Calculated properties

r2SCAN+D3(BJ) predicts that XeC2O4F2 (C2/m, #12) has a theoretical lowest direct bandgap of 4.049 eV.